First-principles data

Task: estimate the harmonic transition-state theory on rev-vdW-DF2 result for the dissociation of adsorbed RhCl(PF3)2 into adsorbed Rh(PF3)2 and Cl on NH-precovered Rh(111) (3.8 NH per nm²) (lateral cell area: 1.57 nm²) (remark: this method missed its lab check on clean surfaces' barriers; it may split as it lands; may be too fast, as any rise to the separated fragments isn't counted).
Answer: 200 °C forward rate constant, log10(k/s⁻¹) 8.7, 300 °C forward rate constant, log10(k/s⁻¹) 9.4 and 400 °C forward rate constant, log10(k/s⁻¹) 10.0

Q: What does harmonic transition-state theory on RPBE//rev-vdW-DF2 give for c-[CH(O)CH2CH2CHCHCH]* + O* → c-[CCHCH(O)CH2CH2CH]* + OH* on Ru(0001)?
A: The log10 of the forward rate coefficient in s⁻¹ per surface site at 200 °C, for unit coverages of the reactants is -3.3, the log10 of the forward rate coefficient in s⁻¹ per surface site at 300 °C, for unit coverages of the reactants is -0.4, the log10 of the forward rate coefficient in s⁻¹ per surface site at 400 °C, for unit coverages of the reactants is 1.7 and the log10 of the reverse reaction rate per site in s⁻¹ at unit coverages and 300 °C is 5.3.

Q: What does harmonic transition-state theory on r2SCAN+rVV10//rev-vdW-DF2 give for the reaction NiCp(NO)* → Ni(cyclo[CCHCHCHCH])(NO)* + H* on Al/Ni-terminated NiAl(110) (remark: the same calculation in rev-vdW-DF2 missed its lab check on barriers)?
A: The 200 °C forward rate constant, log10(k/s⁻¹) is -1.8, the 300 °C forward rate constant, log10(k/s⁻¹) is 0.7, the 400 °C forward rate constant, log10(k/s⁻¹) is 2.5, the log10 of the reverse reaction rate per site in s⁻¹ at unit coverages and 300 °C is 5.7 and the log10 of the reaction probability per gas-surface collision at 300 °C is 0.0.

Q: What does harmonic transition-state theory on optB88-vdW//rev-vdW-DF2 give for the elementary step W(CH2)(CH3)* + * → W(CH3)* + CH2* on W(110) (remark: the same calculation in rev-vdW-DF2 missed its lab check on barriers)?
A: The 200 °C forward rate constant, log10(k/s⁻¹) is 8.9, the 300 °C forward rate constant, log10(k/s⁻¹) is 9.9, the 400 °C forward rate constant, log10(k/s⁻¹) is 10.6 and the log10 of the reverse reaction rate per site in s⁻¹ at unit coverages and 300 °C is 8.0.

Q: What does harmonic transition-state theory on r2SCAN+rVV10//rev-vdW-DF2 give for the reaction CO* → C* + O* on Si-terminated CoSi2(111) precovered with 3.6 CO per nm² (lateral cell area: 1.12 nm²) (remark: the same calculation in rev-vdW-DF2 missed its lab check on clean surfaces' barriers)?
A: The 200 °C forward rate constant, log10(k/s⁻¹) is -13.8, the 300 °C forward rate constant, log10(k/s⁻¹) is -9.3, the 400 °C forward rate constant, log10(k/s⁻¹) is -6.1, the log10 of the reverse reaction rate per site in s⁻¹ at unit coverages and 300 °C is 5.9 and the log10 of the reactive sticking coefficient at 300 °C, neglecting site blocking by the layer is -16.5.

Task: estimate the harmonic transition-state theory on optB88-vdW//rev-vdW-DF2 result for the reaction Mo(PhEt)2* + O* → Mo(PhEt)* + cyclo[C(CH2CH3)(O)CHCHCHCHCH]* on Mo(321) (PhEt: ethylbenzene) (remark: the same calculation in rev-vdW-DF2 missed its lab check on barriers; close to its periodic image, so may depend on the cell's size; the saddle is only one stage's, and another may be higher; DFT didn't follow the whole path).
Answer: log10 of the forward rate coefficient in s⁻¹ per surface site at 200 °C, for unit coverages of the reactants -11.4, log10 of the forward rate coefficient in s⁻¹ per surface site at 300 °C, for unit coverages of the reactants -7.3, log10 of the forward rate coefficient in s⁻¹ per surface site at 400 °C, for unit coverages of the reactants -4.4 and log10 of the reverse reaction rate per site in s⁻¹ at unit coverages and 300 °C 3.7

Q: What does harmonic transition-state theory on rev-vdW-DF2 give for the dissociation of MoO2(NH3)* into MoO2* and NH3* on Mo/N-terminated β-Mo2N(001) (remark: this method missed its lab check on barriers)?
A: The 200 °C forward rate constant, log10(k/s⁻¹) is 6.1, the 300 °C forward rate constant, log10(k/s⁻¹) is 7.3 and the 400 °C forward rate constant, log10(k/s⁻¹) is 8.2.

Task: estimate the harmonic transition-state theory on rev-vdW-DF2 result for the elementary step SiCl2CH3* → CH3* + SiCl2* on Si-terminated IrSi(011) (b < a < c setting) (remark: this method missed its lab check on barriers).
Answer: 200 °C forward rate constant, log10(k/s⁻¹) 2.8, 300 °C forward rate constant, log10(k/s⁻¹) 4.5, 400 °C forward rate constant, log10(k/s⁻¹) 5.7 and log10 of the reverse reaction rate per site in s⁻¹ at unit coverages and 300 °C 0.5

Q: What does harmonic transition-state theory on rev-vdW-DF2 give for the reaction CH3CHCH* → CH3CCH* + H* on Ru/Si-terminated CsCl-type RuSi(110) (remark: this method missed its lab check on barriers)?
A: The 200 °C forward rate constant, log10(k/s⁻¹) is 5.5, the 300 °C forward rate constant, log10(k/s⁻¹) is 6.9, the 400 °C forward rate constant, log10(k/s⁻¹) is 7.8 and the log10 of the reverse reaction rate per site in s⁻¹ at unit coverages and 300 °C is 9.5.

Task: estimate the harmonic transition-state theory on RPBE//rev-vdW-DF2 result for SiH3_ads → SiH2_ads + H_ads on silicon-terminated Mo3Si(110).
Answer: 200 °C forward rate constant, log10(k/s⁻¹) 11.3, 300 °C forward rate constant, log10(k/s⁻¹) 11.6 and 400 °C forward rate constant, log10(k/s⁻¹) 11.9

Q: What does harmonic transition-state theory on r2SCAN+rVV10//rev-vdW-DF2 give for loss of one H atom from adsorbed C2H2 to the surface, forming CHC* and H*, on Si-terminated WSi2(112) in the tetragonal phase (remark: the same calculation in rev-vdW-DF2 missed its lab check on barriers)?
A: The 200 °C forward rate constant, log10(k/s⁻¹) is 4.4, the 300 °C forward rate constant, log10(k/s⁻¹) is 5.9, the 400 °C forward rate constant, log10(k/s⁻¹) is 7.1, the log10 of the reverse reaction rate per site in s⁻¹ at unit coverages and 300 °C is 1.7 and the log10 of the reaction probability per gas-surface collision at 300 °C is 0.0.

Task: estimate the harmonic transition-state theory on RPBE//rev-vdW-DF2 result for the loss of one H atom from adsorbed CH3N to the N/Ti-terminated TiN(100) surface, leaving CH2N* and H*.
Answer: 200 °C forward rate constant, log10(k/s⁻¹) 0.0, 300 °C forward rate constant, log10(k/s⁻¹) 2.2, 400 °C forward rate constant, log10(k/s⁻¹) 3.7 and log10 of the reverse reaction rate per site in s⁻¹ at unit coverages and 300 °C 8.9

Task: estimate the harmonic transition-state theory on optB88-vdW//rev-vdW-DF2 result for the breakup of surface-bound HfNCl into an adsorbed HfN fragment and one chlorine adatom on the hafnium/nitrogen-terminated (100) face of HfN (remark: the same calculation in rev-vdW-DF2 missed its lab check on barriers; the program warned about an electronic state).
Answer: 200 °C forward rate constant, log10(k/s⁻¹) 5.7, 300 °C forward rate constant, log10(k/s⁻¹) 6.9, 400 °C forward rate constant, log10(k/s⁻¹) 7.7 and log10 of the reverse reaction rate per site in s⁻¹ at unit coverages and 300 °C 9.7

Task: estimate the harmonic transition-state theory on r2SCAN+rVV10//rev-vdW-DF2 result for Al–I bond cleavage in Al(CH3CH(CH2)CH3)I* to give Al(CH3CH(CH2)CH3)* and I* on Al-terminated Al3Ta(110) (remark: the same calculation in rev-vdW-DF2 missed its lab check on barriers; no saddle was found on the path).
Answer: 200 °C forward rate constant, log10(k/s⁻¹) 9.4, 300 °C forward rate constant, log10(k/s⁻¹) 10.1, 400 °C forward rate constant, log10(k/s⁻¹) 10.6 and log10 of the reverse reaction rate per site in s⁻¹ at unit coverages and 300 °C 13.1

Q: What does harmonic transition-state theory on RPBE//rev-vdW-DF2 give for Al–ligand bond scission in Al(N(CH3)2)Cl* yielding AlCl* and N(CH3)2* on the Al/Rh-terminated (110) surface of RhAl?
A: The 200 °C forward rate constant, log10(k/s⁻¹) is 4.1, the 300 °C forward rate constant, log10(k/s⁻¹) is 5.6, the 400 °C forward rate constant, log10(k/s⁻¹) is 6.6 and the log10 of the reverse reaction rate per site in s⁻¹ at unit coverages and 300 °C is 10.3.

Q: What does harmonic transition-state theory on RPBE//rev-vdW-DF2 give for SiCl2I* dissociation to SiCl2* + I* on Si-terminated PtSi(011) (cell axes ordered b < a < c)?
A: The 200 °C forward rate constant, log10(k/s⁻¹) is 7.6, the 300 °C forward rate constant, log10(k/s⁻¹) is 8.5, the 400 °C forward rate constant, log10(k/s⁻¹) is 9.1 and the log10 of the reverse reaction rate per site in s⁻¹ at unit coverages and 300 °C is 6.2.